Simulation summary

## amorphous HfO2 with 6.7 OH per nm², (cyclopentadienyl)tris(dimethylamido)zirconium adsorbed on a full inhibitor layer of aniline (bound by aniline + OH* → C6H6N* + H2O; 4.2 per nm²), 1.19 nm² cell, gas at 10 Pa
transition-state theory on optB88-vdW//r²SCAN+rVV10 results
remark: not checked against measurements; one patch of a glass that a learned potential made; with estimated vibrations
log10 of the equilibrium fractional coverage by the intact molecule at 250 °C, ignoring reactions: -6.8

## amorphous SiO₂ with 4.1 OH per 100 Å² of surface, bis(1-dimethylamino-2-propoxo)copper adsorbed on a full inhibitor layer of (dimethylamino)trimethylsilane (bound by SiMe3(NMe2) + H* → SiC3H9* + C2H7N; 2.8 per nm²), less one molecule per cell,, lateral cell area 1.45 nm², under 10 Pa of gas
transition-state theory on optB88-vdW//r²SCAN+rVV10 results
remark: not checked against measurements; one patch of a glass that a learned potential made; the slab has a lower form; with estimated vibrations
log10 of the equilibrium fractional coverage by the intact molecule at 250 °C, ignoring reactions: -2.2

## bare Cu(111), reaction Ru(EtCp)2 → Ru(EtCp)* + EtCp* (Ru(EtCp)2 = bis(ethylcyclopentadienyl)ruthenium) at a full inhibitor layer of imidazole (bound by imidazole → C3H3N2* + ½ H2; 6.1 per nm²), less one molecule per cell,, 1.48 nm² cell
r²SCAN+rVV10 results
remark: not checked against measurements; a surface atom is drawn up, over an unknown barrier; from a constrained structure, not a true saddle; its electronic state is in doubt
transition-state energy relative to the separated reactants: 4.12 eV
reaction barrier from the adsorbed state: 4.90 eV

## W(110) (clean surface), reaction [C3H5O]* + MoCl5 → Cl* + [C3H5O]MoCl4 at a full inhibitor layer of acetone (bound by acetone → C3H5O* + ½ H2; 4.7 per nm²), lateral cell area 1.48 nm², under 10 Pa of gas
transition-state theory on r²SCAN+rVV10 results
remark: not checked against measurements; each molecule is taken to wait as the bound ion; from a constrained structure, not a true saddle; the top may be a constrained point on the way into the layer; with estimated vibrations
log10 of the reverse rate constant in s⁻¹ at 400 °C: 3.7
log10 of the reaction probability at 400 °C: -0.6

## TiN(111), with a full layer of O in the places of the next N, and H on one O in three, carrying the product of O-H* + Mo(MeCp)(CO)2(NO) → O-Mo(CO)2(NO)* + MeCpH, reaction Mo(CO)2(NO)* + H2 → Mo(CO)(NO)(H2)* + CO, 0.93 nm² cell, gas at 10 Pa
transition-state theory on optB88-vdW//r²SCAN+rVV10 results
remark: not checked against measurements; a higher saddle may lie on the way
Arrhenius parameter Ea for the rate constant from the adsorbed state at 250 °C: 1.60 eV
log10 of the forward rate constant from the adsorbed state (s⁻¹) at 250 °C: -4.7
log10 of the reverse rate constant in s⁻¹ at 250 °C: 6.5
log10 of the reaction probability at 250 °C: -17.2

## Ru(0001) (clean surface), reaction Hf(MeCp)2Me2 → Hf(MeCp)Me2* + MeCp* (Hf(MeCp)2Me2 = dimethylbis(methylcyclopentadienyl)hafnium) at a full inhibitor layer of aniline (bound by aniline → C6H6N* + ½ H2; 1.9 per nm²), less one molecule per cell,, 1.57 nm² supercell
optB88-vdW//r²SCAN+rVV10 results
remark: not checked against measurements; other bonds change too
reaction energy with the products still adsorbed, referenced to the separated reactants: -1.72 eV